formula; space group; system; functional; remark; E_surf [J/m2]
(331)-oriented cubic Y₂CoRu surface; Fm3̄m, cubic; -; r2SCAN meta-GGA; -; 1.53
(120)-oriented orthorhombic CuMnS₂ surface; Pna2₁, orthorhombic; -; r2SCAN meta-GGA; -; 0.49
Nb2Co3Al; P63/mmc; (11-22) surface; r2SCAN meta-GGA; -; 2.53
Pd8InB; P-31m; (11-20) surface; r2SCAN meta-GGA; -; 1.61
(101̄1)-oriented omega-Hf surface; -; -; r2SCAN meta-GGA; -; 2.01
K2MoO4; C2/m; (001) surface; r2SCAN meta-GGA; -; 0.25
SrCa2P2; P-3m1; (10-11) surface; r2SCAN meta-GGA; -; 0.57
(210)-oriented monoclinic ordered PtGe₀.₅Si₀.₅ surface; P2₁/m, monoclinic; -; DFT (PBEsol); -; 1.31
(001)-oriented tetragonal TiVGe surface; P4/nmm, tetragonal; -; r2SCAN meta-GGA; -; 1.99
Ru2Ir2Si3As; P21/c; (100) surface; r2SCAN meta-GGA; -; 1.30
(111̄)-oriented monoclinic TiAl₂ surface; C2/m, monoclinic; -; DFT (PBEsol); -; 1.62
(130)-oriented orthorhombic BaCu₆Si₂ surface; Cmcm, orthorhombic; -; r2SCAN meta-GGA; perhaps lowered by a distortion; 1.15